Calculated properties

Hf4S2Se3Te3 (P3m1) | PBE+D3(BJ) | lattice parameter a 3.739 Å | unit-cell edge length c 24.92 Å
trigonal C3 Ge1 Si3 Sn1 (P3m1, No. 156), substitutional In on the Si site (next to 3 C), 1 of 12 replaced | PBE (remark: doubtful: it includes the strain energy of another functional's geometry) | substitution energy E_sub -0.09 eV
monoclinic ordered Zr0.5Ti0.5S2(010) surface (P2_1/m, No. 11), 7.5 Å slab | PBE | computed energy gap 1.12 eV
monoclinic Bi1 Sb3 Te6 (Pm, No. 6), 2D sheet, number of layers: 1 | PET-MAD-S 1.6+D3(BJ) (machine-learned potential) | cleavage energy E_cl 0.35 J/m^2
monoclinic tungsten diphosphide (WP2) (C2/m, No. 12), (100) face, 11.1 Å slab | PBE (remark: doubtful: it includes the strain energy of another functional's geometry) | γ_surf 1.55 J/m^2
monoclinic Cl1 Hg2 P3(001) surface (C2/c, No. 15), 7.5 Å slab | PBE (remark: doubtful: a missing or small moment may come from starting with too little spin, or none) | EA 5.13 eV
tetragonal ordered Si0.5Ge0.25Sn0.25 (P-4m2, No. 115), substitutional Sb on the Si site, 1 of 16 replaced | PBE | lattice parameter a 4.165 Å | unit-cell edge length c 5.887 Å | average of the 4 shortest interatomic distances from the doping site 2.770 Å | volume change per atom 2.562 %
rhombohedral C1 Hf4 N3 (R-3m, No. 166) | LDA | density of states N(E) averaged over approximately E_F ± 0.4 eV 0.244 states/eV per atom
PdNiGeSi (Pmn21), (010) surface, 10.9 Å film | r2SCAN | density of states N(E) averaged over approximately E_F ± 0.2 eV 0.385 states/eV per atom
Hf3ZrN4 (P4/mmm), neutral N vacancy (next to 5 Hf and 1 Zr), 32-atom cell | r2SCAN | mean outward relaxation of the nearest neighbours around the defect -0.007 Å | displacement d_max of the most displaced host atom 0.051 Å
rhombohedral B2 N1 P1(11-20) surface (R3m, No. 160), 8.7 Å slab | PBEsol | γ_surf 0.61 J/m^2
hexagonal Pd1 Pt1 Si1 (P-62m, No. 189) | PBE | density of states N(E) averaged over approximately E_F ± 0.4 eV 0.185 states/eV per atom